Simulation summary

Calculations on the A15 Nb$_3$Te(110)/bixbyite Dy$_2$O$_3$(110) interface with r2SCAN+rVV10 (remark: this method failed a lab check: work of separation) yield a W$_{sep}$ of 2.21 J m-2. Calculations on the interface of GaSb with Zn$_{0.625}$Mg$_{0.375}$Se$_{0.1875}$Te$_{0.8125}$ grown on GaSb(110) with HSE06 + spin-orbit coupling (remark: this method failed a lab check: barrier for electrons) yield a CBM of Zn$_{0.625}$Mg$_{0.375}$Se$_{0.1875}$Te$_{0.8125}$ relative to GaSb of 0.400 eV.